First-principles data

Task: estimate the r2SCAN meta-GGA result for thortveitite-type YPS.
Answer: (∂E_g/∂T)_V at 300 K -0.98 meV/K, fixed-lattice el-ph contribution to ΔE_g(ZPR) -637 meV and phonon-induced band gap shift at 300 K (fixed lattice, including zero-point motion) -792 meV

As measured, ZnSiAs2 (I-42d) has an electronic permittivity of 10.475 (along c).
Task: estimate the r2SCAN meta-GGA result for chalcopyrite zinc silicon diarsenide.
Answer: temperature coefficient of the band gap at 300 K -0.34 meV/K, ΔE_g(ZPR) -51 meV, ΔE_g at 300 K relative to the static-lattice gap -123 meV, E_g(300 K) − E_g(0 K) -72 meV and isotropic average of the electronic dielectric tensor 11.00

Task: estimate the r2SCAN meta-GGA result for 2H-CuGaO2 in P63/mmc.
Answer: temperature coefficient of the band gap at 300 K -0.39 meV/K, ΔE_g(ZPR) -265 meV, ΔE_g at 300 K relative to the static-lattice gap -333 meV, E_g(300 K) − E_g(0 K) -68 meV and isotropic average of the electronic dielectric tensor 5.50

Task: estimate the r2SCAN meta-GGA result for hexagonal diamond elemental silicon in P6_3/mmc.
Answer: temperature coefficient of the band gap at 300 K -0.23 meV/K, ΔE_g(ZPR) -49 meV, ΔE_g at 300 K relative to the static-lattice gap -92 meV, E_g(300 K) − E_g(0 K) -43 meV and mean energy of the phonon modes ⟨E_ph⟩ 42 meV

Task: estimate the r2SCAN meta-GGA result for wurtzite zinc monoselenide in P6_3mc.
Answer: lattice dilation term of the bandgap temperature coefficient at 300 K -0.12 meV/K, lattice expansion contribution to the zero-point renormalization of the band gap -20 meV and thermal expansion (TE) correction to the static-lattice bandgap at 300 K -43 meV

Task: estimate the r2SCAN meta-GGA result for calcite-type scandium orthoborate.
Answer: (∂E_g/∂T)_V at 300 K -0.61 meV/K, fixed-lattice el-ph contribution to ΔE_g(ZPR) -649 meV and phonon-induced band gap shift at 300 K (fixed lattice, including zero-point motion) -732 meV

Task: estimate the r2SCAN meta-GGA result for Te2SO7 in Pmn2_1.
Answer: (∂E_g/∂T)_V at 300 K -1.60 meV/K, fixed-lattice el-ph contribution to ΔE_g(ZPR) -593 meV and phonon-induced band gap shift at 300 K (fixed lattice, including zero-point motion) -930 meV

Q: What does r2SCAN meta-GGA give for ZnO2 in Pa-3?
A: The temperature coefficient of the band gap at 300 K is -0.90 meV/K, the ΔE_g(ZPR) is -933 meV, the ΔE_g at 300 K relative to the static-lattice gap is -1053 meV, the E_g(300 K) − E_g(0 K) is -120 meV and the isotropic average of the electronic dielectric tensor is 3.80.

Task: estimate the r2SCAN meta-GGA result for In3GaP4 in P-43m.
Answer: (∂E_g/∂T)_V at 300 K -0.27 meV/K, fixed-lattice el-ph contribution to ΔE_g(ZPR) -49 meV and phonon-induced band gap shift at 300 K (fixed lattice, including zero-point motion) -106 meV

Q: What does r2SCAN meta-GGA give for SrTaSbO6 in P-31c?
A: The lattice dilation term of the bandgap temperature coefficient at 300 K is -0.05 meV/K, the lattice expansion contribution to the zero-point renormalization of the band gap is -30 meV and the thermal expansion (TE) correction to the static-lattice bandgap at 300 K is -36 meV.

Q: What does r2SCAN meta-GGA give for NaHg2O2I in P6_222?
A: The (∂E_g/∂T)_V at 300 K is -0.66 meV/K, the fixed-lattice el-ph contribution to ΔE_g(ZPR) is -161 meV and the phonon-induced band gap shift at 300 K (fixed lattice, including zero-point motion) is -309 meV.

Task: estimate the r2SCAN meta-GGA result for chalcopyrite AgAlSe2 in I-42d.
Answer: lattice dilation term of the bandgap temperature coefficient at 300 K -0.07 meV/K, lattice expansion contribution to the zero-point renormalization of the band gap -16 meV and thermal expansion (TE) correction to the static-lattice bandgap at 300 K -26 meV

Q: What does r2SCAN meta-GGA give for Ag2ZnSiS4 in Pc?
A: The (∂E_g/∂T)_V at 300 K is -0.35 meV/K, the fixed-lattice el-ph contribution to ΔE_g(ZPR) is -102 meV and the phonon-induced band gap shift at 300 K (fixed lattice, including zero-point motion) is -168 meV.

Q: What does r2SCAN meta-GGA give for ordered In0.5Ga1.5O3 in Cm?
A: The (∂E_g/∂T)_V at 300 K is -0.74 meV/K, the fixed-lattice el-ph contribution to ΔE_g(ZPR) is -425 meV and the phonon-induced band gap shift at 300 K (fixed lattice, including zero-point motion) is -560 meV.

Task: estimate the r2SCAN meta-GGA result for arsenopyrite-type RuSbS.
Answer: temperature coefficient of the band gap at 300 K -0.43 meV/K, ΔE_g(ZPR) -92 meV, ΔE_g at 300 K relative to the static-lattice gap -170 meV, E_g(300 K) − E_g(0 K) -78 meV and isotropic average of the electronic dielectric tensor 18.30

Q: What does r2SCAN meta-GGA give for CaMg5S6 in C2/m?
A: The lattice dilation term of the bandgap temperature coefficient at 300 K is -0.17 meV/K, the lattice expansion contribution to the zero-point renormalization of the band gap is -27 meV and the thermal expansion (TE) correction to the static-lattice bandgap at 300 K is -59 meV.